C grain boundary diffusion along the Σ9 (221)[1-10] symmetric tilt boundary in fcc Au was studied in r2SCAN (remark: this method missed its lab check), where its energy of C in the substitutional position above its ground-state configuration there equals 0.23 eV and its energy of the C interstitial relative to the lowest-energy C configuration there equals 0.00 eV.
C diffusion along the Σ27 (115)[1-10] symmetric tilt grain boundary in fcc Cu was studied in r2SCAN (remark: this method missed its lab check), where its energy of C in the substitutional position above its ground-state configuration there equals 0.77 eV and its energy of the C interstitial relative to the lowest-energy C configuration there equals 0.00 eV.